Computed values

We ran DFT-HSE06 on X1-Sm2SiO5 (remark: 4f levels left out) and found that its computed least direct gap is 6.61 eV. We ran DFT-HSE06 on tetragonal LaZn2PN4 in No. 121 and found that its computed least direct gap is 3.75 eV. We ran DFT-HSE06 on monoclinic GdTa3O9 in No. 11 and found that its computed least direct gap is 5.05 eV. We ran HSE06+D3 on tetragonal CdGa2SnAs4 in No. 121 and found that its computed least direct gap is 0.80 eV, its computed band gap with spin-orbit coupling is 0.68 eV, its density is 5.68 g/cm³ and its energy above competing phases is 23 meV/atom. We ran DFT-HSE06 on Ag3BiTe3 in R-3 and found that its computed least direct gap is 1.40 eV and its computed band gap with spin-orbit coupling is 0.66 eV. We ran DFT-HSE06 on rhombohedral Ag2TiTeO6 in No. 146 and found that its computed least direct gap is 2.48 eV and its computed band gap with spin-orbit coupling is 2.41 eV. We ran DFT-HSE06 on monoclinic RuAsSe in No. 14 and found that its computed least direct gap is 1.59 eV and its computed band gap with spin-orbit coupling is 1.22 eV. When K2ZnSiTe4 in I-42m is calculated with DFT-HSE06, the computed least direct gap is 1.90 eV, the computed band gap with spin-orbit coupling is 1.58 eV, the density is 4.35 g/cm³ and the energy above competing phases is 9 meV/atom.